Cd₃S₂Se in P3m1, #156, neutral S vacancy (site 2 of 2), pure-element reservoirs, 24-atom supercell | PBE | formation energy E_f: 2.7 eV
GaAl₂BAs₄ in Pm, #6, neutral Ga vacancy, pure-element reservoirs, 32-atom supercell | PBE | formation energy E_f: 2.7 eV
PbCd₂Zn₃Se₆ in Cm, #8, neutral Cd vacancy (site 1 of 2), pure-element reservoirs, 36-atom supercell | MACE-MPA-0+D3(BJ) (machine-learned potential) | formation energy E_f: 1.9 eV
HfZrTiN₃ in Imm2, #44, neutral N vacancy (site 3 of 3), pure-element reservoirs, 30-atom supercell | PET-MAD-S 1.6 (machine-learned potential) | formation energy E_f: 3.1 eV